Compound & Space group & Theory & E_f [eV per atom] \\
\hline
HfRhIn5 & P4/mmm, no. 123 & MACE-MPA-0 (machine-learned potential) & -0.22 \\
LaAg3Al2 & P6/mmm & RPA@r2SCAN & -0.24 \\